Simulation summary

Calculations on ScGaN2 [Cm] (+1% uniaxial strain along [010]) with HSE06 (remark: without LO-TO splitting) yield a highest zone-center phonon of 710 cm-1.